Simulation summary

Formula  Symmetry  Case  Method  Remark  Result
alpha-aluminium oxide  -  vacancy on the oxygen sublattice paired with carbon incorporated on the oxygen sublattice, net spin 0 μB at charge 0 and 1 μB at charge -1  HSE06  a lower electronic state was found; from an extrapolated curve; such barriers missed their lab check, and real ones can be far lower  classical h⁺ capture barrier (CCD curve crossing, q_initial = -1) 2.32 eV
hafnium zirconate  Pc, monoclinic  germanium incorporated on the hafnium sublattice, net spin 1 μB at charge -1 and 0 μB at charge -2  DD-r²SCAN  one charge is never the lowest (negative U); such barriers missed their lab check, and real ones can be far lower  classical barrier for electron capture at charge state -1 (configuration-coordinate diagram) 0.22 eV; activation barrier for capture of an electron at charge -1, Marcus model 0.16 eV
beta-Ga2O3  C2/m  Be on Ga's site next to a vacancy of O, on the Ga site with 6 O neighbours at a mean 2.00 Å and the O site with 3 Ga neighbours at a mean 1.87 Å, net spin 1 μB at charge 0 and 0 μB at charge -1, in a metastable form at charge 0  DD-r²SCAN  one charge is never the lowest (negative U); such barriers missed their lab check, and real ones can be far lower  classical barrier for electron capture at charge state 0 (configuration-coordinate diagram) 0.13 eV; activation barrier for capture of an electron at charge 0, Marcus model 0.15 eV
4H-carborundum  P63mc, hexagonal  vacancy on the carbon sublattice paired with phosphorus incorporated on the carbon sublattice, on the hexagonal site of C and the quasi-cubic site of C, net spin 0 μB at charge +1 and 1 μB at charge 0  r²SCAN  one charge is never the lowest (negative U); from an extrapolated curve; such barriers missed their lab check, and real ones can be far lower  classical barrier for electron capture at charge state +1 (configuration-coordinate diagram) 0.05 eV; classical h⁺ capture barrier (CCD curve crossing, q_initial = 0) 0.73 eV